Pca2_1 HfO2 (011) slab in vacuum (4 cation layers), polar axis [001], positive face: F⁻ added, negative face: O → F, 1 each per 37 Å²
functional: LDA on r2SCAN+rVV10 geometries
remark: not checked against measurements; the bare film is only metastable
E(modified film + released H2O) − E(bare film + consumed HF), per pair of charges added to the faces: -4.437 eV

interstitial H near the interface of SiO2 on Si0.75Ge0.25(110) strained to Si, 0.2 Å into the Si0.75Ge0.25 from interface 1, bonded to 1 Si at charge +1, bonded to 1 Si at charge -1, Fermi level at the VBM of Si0.75Ge0.25, against H2 molecules
functional: DFT (r2SCAN)
remark: one site in one model; its rebonding leaves an atom further out short of a bond; its depth differs with its charge; not checked against measurements
formation energy of the -1 charge state: 1.50 eV

zinc-blende GaP (F-43m), Li on Ga's site, net spin 1 μB at charge -1 and 0 μB at charge -2
functional: hybrid DFT (HSE06)
remark: from an extrapolated curve; such values missed their lab check
Franck–Condon relaxation energy in charge state -1 after a vertical transition from charge state -2: 0.14 eV
Huang–Rhys factor on the q = -1 potential energy surface, starting from the q = -2 structure: 7.8

CH3 adsorbed on Al-terminated θ-CuAl2(001) precovered with 2.2 Me-amd per nm², 1.83 nm² cell, Me-amd: N,N'-dimethylacetamidinate
functional: rev-vdW-DF2
remark: this method missed its lab check on clean surfaces; the layer has a lower arrangement that the search missed
energy of adsorption (negative = exothermic): -2.35 eV

gas-phase dissociation Sb(NMe2)⁺ → Sb + NMe2⁺ (rearranged)
functional: ωB97M-V//ωB97X-D3(BJ)
remark: not checked against measurements
ΔE_diss(0 K): 0.79 eV

amorphous In-Zn-O with In:Zn = 1:5, Zn atom (bonded to 4 O; 3.83 Å from the defect) at interstitial H (charge +1; as a hydroxyl; nearest metals Zn at 2.3 Å, Zn at 2.4 Å, Zn at 2.5 Å, Zn at 2.6 Å and Zn at 3.1 Å)
functional: DFT (r2SCAN)
remark: such values missed their lab check; a learned potential made the glass
nuclear quadrupole coupling constant C_Q of ⁶⁷Zn: 24.3 MHz
asymmetry ηQ of the quadrupole coupling tensor: 0.12

lone O2 molecule on free-standing 2D h-BN with a tetravacancy of one N and its three neighbours, the pore rim of 6 atoms each carrying one H
functional: rev-vdW-DF2 on r2SCAN+rVV10 geometries
remark: r2SCAN+rVV10 missed its lab check on the few such cases measured
E_ads (physisorption, negative = bound): -0.133 eV

the reaction N2H4* → NH2NH* + H* on Ru(0001) precovered with 1.3 chd per nm², 1.59 nm² cell, chd: 1,3-cyclohexadiene
functional: harmonic transition-state theory on optB88-vdW//rev-vdW-DF2
remark: the same calculation in rev-vdW-DF2 missed its lab check on clean surfaces' barriers; the search may have missed a lower arrangement of the layer; any barrier to entering the layer is left out
log10 of the reactive uptake coefficient at 300 °C, excluding site blocking by the layer: 0.0

Cu-for-Ni substitution at the (111) twin boundary of MnP-structure NiSi, solute coverage of 0.88 nm⁻²
functional: PBEsol + Landauer transport
remark: the same calculation in r2SCAN missed its lab check on pure metals' clean boundaries; may not be converged
segregation-induced change in GB specific resistance: -0.020 fΩ m²
AR: 1.45 fΩ m²
electron reflection coefficient R (mean): 47.4 %
Landauer G/A: 0.3266 ×10¹⁵ S/m²

amorphous In-Ga-O with In:Ga = 1:5, O atom (bonded to 1 In and 2 Ga; 3.51 Å from the defect) at interstitial H (charge -1; as H on metal; nearest metals Ga at 1.6 Å, Ga at 2.9 Å, In at 3.4 Å, In at 3.4 Å and Ga at 3.5 Å)
functional: DFT (r2SCAN)
remark: not checked against measurements; a learned potential made the glass; usually not the lowest form at this charge; without the cell's charged background, about 0.2 eV higher per unit of positive charge; with the core hole its sign may differ
initial-state O 1s binding energy relative to the average for oxygen in the defect-free film: -0.23 eV
defect-induced initial-state shift in the O 1s binding energy of the same atom: -0.01 eV

O vacancy with added NH near the interface of nitrided SiO2 on the polar faces of 4H-SiC, interface 1, 4H-SiC(0001) (Si face) against nitrided a-SiO2, site 0.9 Å into the SiO2
functional: HISS
remark: one site in one model; a metastable level in HSE06; the passivant doesn't stay bonded at the defect; includes a wider rearrangement of the stack; its rebonding leaves an atom further out short of a bond; the same calculation in HSE06 missed its lab check
ε(+2/+1) − E_VBM, 4H-SiC: 1.26 eV
ε(+1/0) − E_VBM, 4H-SiC: 1.14 eV

diamond(100)-(2×1) with 1 H per dimer carbon (2 per dimer), etch step (*C)2(*CH)CH + H2O(g) → (*C)(*CH)CH(OH) + *CH (H2O breaking the C-C back bond), 1.01 nm² surface cell
functional: transition-state theory on HSE06-D3(BJ)//r2SCAN+rVV10
remark: r2SCAN+rVV10 missed its lab check on barriers
log base 10 of the number of barrier crossings per second per open site from the gas at 25 °C and 1 Torr: -87.2
log base 10 of the number of barrier crossings per second per open site from the gas at 250 °C and 1 Torr: -48.4
log base 10 of the number of barrier crossings per second per open site from the gas at 600 °C and 1 Torr: -27.6
log10 of the rate constant in s⁻¹ for reaction from the adsorbed state at 25 °C: -81.1